r2SCAN run on KCuC2 in #123 finished: directionally averaged hole effective mass (harmonic mean) = 1.026 m₀
mBEEF run on ZrTe2S6 in C2/m, Bi substituting for Te, 1 in 6 finished: calculated largest spacing between adjacent energy levels near the Fermi level = 1.294 eV, calculated HOMO-LUMO gap = 0.000 eV
HSE06 run on CoPdP(100) slab in #129, t_film = 7.1 Å finished: calculated E_gap = 0.00 eV
PBEsol+DMFT run on VO2(R), S substitutional on O, 1 out of 16 finished: maximum dynamically screened moment of a d shell in the paramagnetic state = 1.420 μB, highest instantaneous on-site magnetic moment of the d electrons = 1.918 μB
r2SCAN+rVV10 run on Ta6C5 in #12 finished: formation energy = -0.77 eV/atom
PET-OMAD-S (machine-learned potential) run on NbPd3Zn2 in #123 finished: atomic volume = 14.4 A^3/atom
PBEsol run on LaAl2Ge2, (11-20) film, about 8 Å thick, with Mg for the outermost La finished: near-Fermi-level density of states (DOS, window half-width ≈ 0.2 eV) = 0.489 states/eV per atom
LDA (VWN) run on ScCu4ZnAl2 in #123 finished: near-Fermi-level density of states (DOS, window half-width ≈ 0.4 eV) = 0.391 states/eV per atom
HSE06+D3 run on GaAlSeS in #156, nanosheet, 2-layer stack (remark: doubtful) finished: valence band maximum below the vacuum level = 5.52 eV
r2SCAN run on Hf2NiSi2 in #127 finished: lattice parameter along the a axis = 6.179 Å, c = 4.065 Å, crystallographic density D_x = 10.10 g/cc, average nearest-neighbour interatomic distance = 2.480 Å, closest atom–atom distance = 2.354 Å
r2SCAN+rVV10 run on LaPt4Zn in #216, Ni substitutional on Pt, 1 out of 16 finished: substitutional energy = 0.48 eV
rev-vdW-DF2+U run on rutile GeO2, Mo substitutional on Ge, 1 out of 16 (remark: doubtful: differences from other cells or methods may come from unequal k-meshes, smearings or other settings) finished: largest single-site spin moment (m_max) = 1.834 μB